Computed values

## MgNiRh4In2 (P4/mmm)
r²SCAN results
Ni–Rh nearest-neighbor distance: 2.66 Å
Rh–In nearest-neighbor distance: 2.66 Å
Mg–Rh nearest-neighbor distance: 2.73 Å

## K2NaSnCl5 (#36)
r2SCAN+rVV10 results
Sn–Cl nearest-neighbor distance: 2.63 Å
Na–Cl nearest-neighbor distance: 2.69 Å
K–Cl nearest-neighbor distance: 3.01 Å

## Zr2CuAl3 (#194)
r²SCAN results
Cu–Al nearest-neighbor distance: 2.59 Å
Zr–Zr nearest-neighbor distance: 3.00 Å

## Ti5Pd6Al (#71)
r²SCAN results
Pd–Al nearest-neighbor distance: 2.61 Å
Ti–Pd nearest-neighbor distance: 2.67 Å
Ti–Ti nearest-neighbor distance: 2.78 Å

## ordered Rb1.5Na0.5Se (#72)
r2SCAN+rVV10 results
Na–Se nearest-neighbor distance: 2.96 Å
Rb–Se nearest-neighbor distance: 3.33 Å

## C6H4Ag2AsNO6 (#4)
r2SCAN+rVV10 results
Ag–O nearest-neighbor distance: 2.18 Å

## Hf2NiSi2 (#12)
r²SCAN results
Ni–Si nearest-neighbor distance: 2.25 Å
Hf–Si nearest-neighbor distance: 2.68 Å

## V6Ga2N (#139)
r²SCAN results
V–N nearest-neighbor distance: 1.94 Å
V–Ga nearest-neighbor distance: 2.67 Å

## Sr6Ag3Ge5 (Cm)
r²SCAN results
Ge–Ge nearest-neighbor distance: 2.59 Å
Ag–Ge nearest-neighbor distance: 2.72 Å
Sr–Ag nearest-neighbor distance: 3.22 Å
Sr–Ge nearest-neighbor distance: 3.25 Å

## Mg3HfRh4 (R-3m)
r²SCAN results
Mg–Rh nearest-neighbor distance: 2.66 Å
Hf–Rh nearest-neighbor distance: 2.67 Å

## C14H20N2NiO8S2 (#2)
r2SCAN+rVV10 results
N–Ni nearest-neighbor distance: 2.04 Å

## C5H5O2N3 (P21/m)
r2SCAN+rVV10 results
C–H nearest-neighbor distance: 1.08 Å
C–O nearest-neighbor distance: 1.21 Å
C–N nearest-neighbor distance: 1.38 Å

## Cu3Nb14S24 (#1)
r²SCAN results
Cu–S nearest-neighbor distance: 2.19 Å
Nb–S nearest-neighbor distance: 2.45 Å

## La8RhAg2 (#12)
r²SCAN results
La–Rh nearest-neighbor distance: 2.96 Å
La–Ag nearest-neighbor distance: 3.04 Å

## CsNa2Bi (#164)
r2SCAN+rVV10 results
Na–Bi nearest-neighbor distance: 3.19 Å
Cs–Na nearest-neighbor distance: 3.73 Å

## La2YNi (#62)
r²SCAN results
Y–Ni nearest-neighbor distance: 2.81 Å
La–Ni nearest-neighbor distance: 2.85 Å